r²SCAN+rVV10 run on AlN(10-10)/CaTe(100) interface finished: interface separation energy = 0.75 J/m^2, d_min (film–substrate) = 2.47 angstrom, interfacial dipole = 0.47 eV